Simulation summary

Crystal & Case & Functional & Remark & Result \\
\hline
rutile TiO$_2$ with 2 Ti replaced by Sc and 1 oxygen vacancy in a supercell of 8 formula units & lowest-energy ordering found, stress-free Imm2 structure, ideal rutile setting with a ≤ b & LDA & not checked against measurements; undoped rutile TiO2 comes out much too soft; includes local shifts around the defects & avg. Ti polar shift ∥ a 0.048 Å; avg. Ti polar shift ∥ b 0.048 Å; average polar shift of Ti in the c direction 0.000 Å; ionic polarization calculated from formal charges 6.5 μC/cm2 \\
anatase cell of 8 TiO$_2$ units with 5 of its titanium atoms replaced by germanium & single SQS, zero stress, space group P2, ideal anatase axes with a ≤ b & PBEsol & not checked against measurements; includes local shifts around the defects & avg. Ti polar shift ∥ a 0.002 Å; avg. Ti polar shift ∥ b 0.002 Å; average polar shift of Ti in the c direction 0.000 Å; ionic polarization calculated from formal charges 0.0 μC/cm2 \\
Zn-doped anatase TiO$_2$ with 1 Zn substituting for Ti and 1 oxygen vacancy per 12 formula units & lowest-energy configuration found, zero stress, space group Cm, ideal anatase axes with a ≤ b & LDA & not checked against measurements; an anion lies between two sites, so this means little; includes local shifts around the defects & avg. Ti polar shift ∥ a 0.000 Å; avg. Ti polar shift ∥ b 0.011 Å; average polar shift of Ti in the c direction 0.017 Å; ionic polarization calculated from formal charges 4.9 μC/cm2 \\
perovskite SrTiO3 with 2 Na for Sr and 1 O vacancy in 4 formula units & lowest arrangement found, stress-free, space group Cm, pseudocubic axes a ≤ b ≤ c & r²SCAN+rVV10 & not checked against measurements; omits the quantum motion that keeps real SrTiO3 non-polar; includes local shifts around the defects & avg. Ti polar shift ∥ a 0.000 Å; avg. Ti polar shift ∥ b 0.163 Å; average polar shift of Ti in the c direction 0.120 Å; ionic polarization calculated from formal charges 26.2 μC/cm2 \\
8-formula-unit anatase TiO$_2$ cell containing 2 substitutional In_Ti and 2 interstitial Li_i & stress-free P1 structure, lowest-energy arrangement identified, parent anatase axes, a ≤ b & PBEsol & not checked against measurements; includes local shifts around the defects & avg. Ti polar shift ∥ a 0.002 Å; avg. Ti polar shift ∥ b 0.001 Å; average polar shift of Ti in the c direction 0.022 Å; ionic polarization calculated from formal charges 6.2 μC/cm2 \\
perovskite SrTiO3 with 1 Hf for Ti in 4 formula units & (111) film clamped to the lattice of SrRuO3, space group P1, pseudocubic axes a ≤ b ≤ c & LDA & not checked against measurements; for one orientation of the dopants; omits the quantum motion that keeps real SrTiO3 non-polar; includes local shifts around the defects & avg. Ti polar shift ∥ a 0.005 Å; avg. Ti polar shift ∥ b 0.012 Å; average polar shift of Ti in the c direction 0.056 Å \\
8-formula-unit perovskite CaTiO$_3$ cell containing 1 Ti in place of Ca and 1 vacant Ca site & lowest arrangement found, stress-free, space group Pmm2, pseudocubic axes a ≤ b ≤ c & r²SCAN+rVV10 & not checked against measurements; includes local shifts around the defects & avg. Ti polar shift ∥ a 0.000 Å; avg. Ti polar shift ∥ b 0.000 Å; average polar shift of Ti in the c direction 0.239 Å \\
perovskite-type BaTiO$_3$ & film orientation: (001), biaxial strain: 0%, SG: R3m, axes: pseudocubic, a ≤ b & LDA & not checked against measurements & avg. Ti polar shift ∥ a 0.077 Å; avg. Ti polar shift ∥ b 0.077 Å; average polar shift of Ti in the c direction 0.077 Å \\